According to r²SCAN, a Si vacancy complexed with a S-on-O substitution (V_Si–S_O) in quartz (silica) [P3221] (charge-state-specific ground-state geometry) (remark: depends on the cell's size; not checked against measurements) has a pressure coefficient of ε(0/-2) − E_V of 43 meV/GPa and a d(E_C − E_T)/dp, 0/-2 level of 50 meV/GPa.
At the r²SCAN level, a Si-on-Al substitution complexed with a N-on-O substitution (Si_Al–N_O) in rhombohedral perovskite lanthanum aluminate (charge-state-specific ground-state geometry) (remark: rough, as the host's stress is far from linear; not checked against measurements) shows a pressure coefficient of ε(+4/+1) − E_V of -36 meV/GPa and a d(E_C − E_T)/dp, +4/+1 level of 30 meV/GPa.
At the r²SCAN level, a Ge-on-La substitution complexed with an Al-on-La substitution (Ge_La–Al_La) in A-lanthanum oxide (charge-state-specific ground-state geometry) (remark: depends on the cell's size; its two charges lie on unlike sites or axes; not checked against measurements) shows a pressure coefficient of ε(-1/-3) − E_V of 55 meV/GPa and a d(E_C − E_T)/dp, -1/-3 level of -53 meV/GPa.